Computed values

[GW (G₀W₀@PBE)] cubic boron monoarsenide, +1.2% biaxial strain in the (001) plane: calculated smallest direct gap = 3.886 eV; vs measured: unstrained BAs (F-43m): smallest direct gap 4.12 eV (298 K, ellipsometry)
[r²SCAN] 3C-carborundum: calculated smallest direct gap = 5.061 eV; vs measured: smallest direct gap 6.0 eV (3C, 298 K)
[GLLB-SC] antifluorite dilithium telluride, +2.4% uniaxial strain along [111]: calculated smallest direct gap = 5.089 eV
[GW (G₀W₀@PBE)] LiF (lithium fluoride): calculated smallest direct gap = 13.72 eV; vs measured: band gap 14.0 eV (approximate value)